Calculated properties

Crystal; System; Method; Remark; Barrier height from the adsorbed reactant to the transition state [eV]; ETS − E(separately adsorbed products) [eV]
HCHO* decomposition to HCO* + H* over Rh(111) in the presence of coadsorbed ethylcyclopentadienyl (EtCp) at 1.9 nm⁻²; 1.57 nm² surface supercell; rev-vdW-DF2; this method missed its lab check on clean surfaces' barriers; 0.10; 0.77
O abstraction from HCOOH* forming CHOH* and O* on Ru(0001) functionalized with 2.5 acac per nm²; 1.59 nm² cell, acac: acetylacetonate; rev-vdW-DF2; this method missed its lab check on clean surfaces' barriers; 0.74; 1.38